Calculated properties

Calculations on Hg2Cd6S7Se (P3m1) with TPSS (remark: doubtful: it includes the strain energy of another functional's geometry) yield a formation energy per atom of -0.48 eV per atom.
With PET-OMat-S (machine-learned potential), we obtain for rhombohedral Fe₃Sn₂ (No. 166) (+1% axial strain in the [0001] direction) a mean atomic volume of 16.4 Å^3/atom.
With HSE, we obtain for cubic Cd₃Cr (No. 221) (remark: not the ground state) a mean density of states in a window of roughly ±0.2 eV centred on EF of 0.315 states/eV per atom, a spin polarisation near the Fermi level of -13.25 % and a max. atomic spin moment ms of 4.056 Bohr magnetons.
Calculations on orthorhombic Ag₂BiCs₄P (No. 38) with GGA-PBEsol yield a formation energy per atom of -0.32 eV per atom.